DFT results

Calculations on the C interstitial (C_i) in MoP [P-6m2] (in equilibrium with CH4 and H2 at 1 bar each, compound phases excluded) with r2SCAN meta-GGA (remark: not checked against measurements) yield a common logarithm of the equilibrium C-to-host atom ratio in solid solution at 100 °C of -60.6, a common logarithm of the equilibrium C-to-host atom ratio in solid solution at 400 °C of -31.2 and a common logarithm of the equilibrium C-to-host atom ratio in solid solution at 800 °C of -17.4. With PBEsol on rescaled r2SCAN geometries, we obtain for the C interstitial (C_i) in Re [P6_3/mmc] (in equilibrium with CH4 and H2 at 1 bar each, compound phases excluded) (remark: the same calculation in r2SCAN missed its lab check on heats of solution; beyond the dilute limit, so only a formal value) a common logarithm of the equilibrium C-to-host atom ratio in solid solution at 800 °C of 0.0. Calculations on vacancy-trapped carbon in Zr [P6_3/mmc] (equilibrated vacancies, P_CH4 = P_H2 = 1 bar, provided no compound phase forms) with r2SCAN+rVV10 on rescaled r2SCAN geometries (remark: not checked against measurements; a site further from the vacancy may bind it more; beyond the dilute limit, so only a formal value) yield a common logarithm of the equilibrium C-to-host atom ratio in solid solution at 800 °C of 0.2.